First-principles data

At the r²SCAN level, a Cd atom occupying a Ca lattice site (Cd(Ca)) in orthorhombic Ca2CuO3 (Immm) (1 in 10) shows a mean density of states in a window of roughly ±0.4 eV centred on E_F of 0.128 states/eV per atom.
At the GAM level, TiMnPd6 (P4/mmm) shows a mean density of states in a window of roughly ±0.4 eV centred on E_F of 0.717 states/eV per atom, a spin polarisation of the electronic states near the Fermi level of 2.86 % and a largest local spin magnetic moment μ_spin of 4.172 μ_B.